First-principles data

Q: What does B2GP-PLYP-D3(BJ)//ωB97X-D3(BJ) give for gaseous Fe(NO)⁺ (triplet, cation of: nitrosyliron)?
A: The electronic energy difference E(quintet) − E(triplet) is 0.12 eV.

Q: What does B2GP-PLYP-D3(BJ)//ωB97X-D3(BJ) give for gaseous MoOF⁻ (triplet, anion of: fluorooxomolybdenum)?
A: The electronic energy difference E(quintet) − E(triplet) is 0.47 eV.

Q: What does ωB97M-V//ωB97X-D3(BJ) give for gaseous RhOF (name: fluorooxorhodium)?
A: The electronic energy difference E(quintet) − E(triplet) is 0.53 eV.

Task: estimate the PBE0-D3(BJ)//ωB97X-D3(BJ) result for gaseous RuF2(NH2)⁺ (triplet, cation of: amidodifluororuthenium).
Answer: electronic energy difference E(quintet) − E(triplet) 0.19 eV

Task: estimate the ωB97M-V//ωB97X-D3(BJ) result for gaseous FeH(CO)2⁺ (triplet, cation of: dicarbonylhydridoiron) (remark: a ground state's spin is unsure; a structure keeps a stray imaginary mode).
Answer: electronic energy difference E(quintet) − E(triplet) 0.05 eV

Task: estimate the ωB97M-V//ωB97X-D3(BJ) result for gaseous WCpH2⁻ (triplet, anion of: (cyclopentadienyl)dihydridotungsten).
Answer: electronic energy difference E(quintet) − E(triplet) 0.17 eV

Task: estimate the r2SCAN-D4//ωB97X-D3(BJ) result for gaseous RuCl2(OH)⁺ (triplet, cation of: dichloro(hydroxo)ruthenium).
Answer: electronic energy difference E(quintet) − E(triplet) 0.27 eV

Q: What does PBE0-D3(BJ)//ωB97X-D3(BJ) give for gaseous PtOBr⁺ (triplet, cation of: bromooxoplatinum)?
A: The electronic energy difference E(quintet) − E(triplet) is 0.81 eV.

Q: What does r2SCAN-D4//ωB97X-D3(BJ) give for gaseous RuCl2(NH2)⁻ (triplet, anion of: amidodichlororuthenium)?
A: The electronic energy difference E(quintet) − E(triplet) is 0.14 eV.

Task: estimate the PBE0-D3(BJ)//ωB97X-D3(BJ) result for gaseous RuMe⁻ (triplet, anion of: methylruthenium).
Answer: electronic energy difference E(quintet) − E(triplet) 0.33 eV

Task: estimate the r2SCAN-D4//ωB97X-D3(BJ) result for gaseous CrCp2 (name: bis(cyclopentadienyl)chromium).
Answer: electronic energy difference E(quintet) − E(triplet) 0.50 eV

Task: estimate the r2SCAN-D4//ωB97X-D3(BJ) result for gaseous VS⁻ (triplet, anion of: vanadium monosulfide) (remark: a ground state's spin is unsure).
Answer: electronic energy difference E(quintet) − E(triplet) -0.09 eV

Task: estimate the r2SCAN-D4//ωB97X-D3(BJ) result for gaseous RuH⁻ (triplet, anion of: ruthenium monohydride).
Answer: electronic energy difference E(quintet) − E(triplet) 0.33 eV

Q: What does r2SCAN-D4//ωB97X-D3(BJ) give for gaseous Mn(CO)3⁻ (triplet, anion of: tricarbonylmanganese) (remark: a ground state's spin is unsure)?
A: The electronic energy difference E(quintet) − E(triplet) is 0.17 eV.

Q: What does ωB97M-V//ωB97X-D3(BJ) give for gaseous RhClBr⁺ (triplet, cation of: bromochlororhodium) (remark: a ground state's spin is unsure)?
A: The electronic energy difference E(quintet) − E(triplet) is 0.10 eV.

Q: What does B2GP-PLYP-D3(BJ)//ωB97X-D3(BJ) give for gaseous TaHCl⁻ (triplet, anion of: chlorohydridotantalum) (remark: a ground state's spin is unsure)?
A: The electronic energy difference E(quintet) − E(triplet) is 0.35 eV.

Task: estimate the B2GP-PLYP-D3(BJ)//ωB97X-D3(BJ) result for gaseous PdOCl⁺ (triplet, cation of: chlorooxopalladium).
Answer: electronic energy difference E(quintet) − E(triplet) 0.12 eV

Task: estimate the r2SCAN-D4//ωB97X-D3(BJ) result for gaseous Mo(EtCp)(CO)⁻ (triplet, anion of: carbonyl(ethylcyclopentadienyl)molybdenum) (remark: a ground state's spin is unsure).
Answer: electronic energy difference E(quintet) − E(triplet) 0.02 eV

Task: estimate the PBE0-D3(BJ)//ωB97X-D3(BJ) result for gaseous MoCpMe2⁻ (triplet, anion of: (cyclopentadienyl)dimethylmolybdenum) (remark: a ground state's spin is unsure).
Answer: electronic energy difference E(quintet) − E(triplet) 0.00 eV

Task: estimate the r2SCAN-D4//ωB97X-D3(BJ) result for gaseous RuEt⁻ (triplet, anion of: ethylruthenium).
Answer: electronic energy difference E(quintet) − E(triplet) 0.49 eV

Q: What does r2SCAN-D4//ωB97X-D3(BJ) give for gaseous Ru(dmpd)⁻ (triplet, anion of: (2,4-dimethylpentadienyl)ruthenium)?
A: The electronic energy difference E(quintet) − E(triplet) is 0.38 eV.

Q: What does B2GP-PLYP-D3(BJ)//ωB97X-D3(BJ) give for gaseous RuMeCl2⁻ (triplet, anion of: dichloro(methyl)ruthenium)?
A: The electronic energy difference E(quintet) − E(triplet) is 0.47 eV.

Task: estimate the ωB97M-V//ωB97X-D3(BJ) result for gaseous Ru(acac)⁺ (triplet, cation of: (acetylacetonato)ruthenium).
Answer: electronic energy difference E(quintet) − E(triplet) 0.45 eV

Q: What does r2SCAN-D4//ωB97X-D3(BJ) give for gaseous Mo(CO)(PH3) (name: carbonyl(phosphine)molybdenum) (remark: a ground state's spin is unsure; the neutral has a lower form)?
A: The electronic energy difference E(quintet) − E(triplet) is 0.09 eV.